Formula & System & Functional & Remark & Mean biaxial stress (tension positive) [GPa] \\
\hline
zinc-blende ZnS & (001) in-plane biaxial strain of -1.2% & DFT (PBEsol) & doubtful & -1.365 \\